Compound	Space group	System	Functional	Remark	Result
CN$_{2}$VW$_{2}$	P-6m2	zirconium at the tungsten position, substituted fraction x = 1/8	DFT (r2SCAN)	-	substitutional energy -1.59 eV
(110)-oriented CoNi$_{2}$Sn$_{4}$ surface	C2/m	3.8 Å thick film	MACE-MPA-0 (machine-learned potential)	-	γ$_{surf}$ 1.00 J/m²
(001)-oriented InLa$_{2}$ surface	Pnma	4.9 Å thick film	DFT (PBEsol)	-	work function Φ 3.18 eV
(10-10)-oriented CoGeSc surface	P-62m	16.5 Å thick film	DFT (LDA)	-	work function Φ 3.74 eV
(101)-oriented AlRu$_{3}$Ta$_{2}$ surface	P4/mmm	11.8 Å thick film	r²SCAN+SOC	-	electronic density of states near the Fermi level (within about 0.2 eV) 0.496 states/eV per atom
hafnium(IV) sulfide (HfS$_{2}$)	Fd-3m	-	SG4	-	Hill shear modulus 31.69 GPa; Young's modulus (Voigt–Reuss–Hill average) 77.11 GPa; c$_{11}$ 75.68 GPa; c$_{12}$ 30.19 GPa; c$_{44}$ 39.57 GPa; ν$_{H}$ 0.217
BaBi3	Pm-3m	Si substituting for Bi, 1 in 24	rev-vdW-DF2	doubtful: it includes the strain energy of another functional's geometry	substitutional energy 1.41 eV
Al$_{6}$Co$_{2}$Cu$_{3}$Ni	P1	magnesium at the copper position (site 2 of 3), substituted fraction x = 1/9	HSE12	doubtful	net spin magnetisation per cell 7.591 Bohr magnetons
Cu2AlBS4	I-4	(100) surface, 5.1 Å film	DFT (LDA)	doubtful: the cells may differ in a second way, such as a distortion that only some of them made, so their differences needn't come from the stated change	electron affinity (EA) 4.03 eV
AsMnSe	-	(001) thin film, approximately 8 Å thick, indexed in the ordered unit cell, with Bi on the outermost As sites	DFT (PBEsol)	-	mean NN distance 2.372 angstrom; thickness between the outermost atoms 7.734 angstrom; substituent–host NN distance in the slab 2.687 angstrom
YbPdPb	P-62m	(10-10) surface, 6.8 Å film	DFT (PBEsol)	doubtful	electronic density of states near the Fermi level (within about 0.2 eV) 3.454 states/eV per atom
KTaN2	I-42d	-	DFT (PBEsol)	-	K$_{0}$ 57 GPa
Co$_{12}$Ta$_{2}$W	I4/m	-	DFT (r2SCAN)	-	computed electronic band gap 0.00 eV
ordered BaSe$_{0.8}$Te$_{0.2}$	Immm	-	DFT (PBEsol)	-	frequency of the lowest Γ-point optical mode (negative values denote imaginary frequencies) 44.38 1/cm
(110)-oriented AgPt surface	P4/nmm	5.9 Å thick film	hybrid DFT (HSE06)	-	work function Φ 4.67 eV
AgCu4	C2/m	(001) surface, 4.1 Å film	rev-vdW-DF2	doubtful: it includes the strain energy of another functional's geometry	γ$_{surf}$ 1.77 J/m²